DFT results

With PBEsol, we obtain for a (1 1 0) slab of tetragonal Ba5AuAg4 [P4/mmm, No. 123] (11.3 Å thick film) an E_vac − EF of 2.36 eV.
With HSE06, we obtain for a La_Ra center in cubic RaSrHfSnO6 [F-43m, No. 216] (1 out of 4) (remark: doubtful: it includes the strain energy of another functional's geometry) a ΔE_sub of 1.20 eV.
With PBEsol, we obtain for a Mn_Au center in tetragonal Na3AuO2 [P42/mnm, No. 136] (1 out of 8) a ΔE_sub of -0.27 eV.
With PET-OMAD-S (machine-learned potential), we obtain for monoclinic Ba2V2O7 [C2/m, No. 12] (remark: without LO-TO splitting) a highest Γ-point phonon frequency of 880 cm^-1.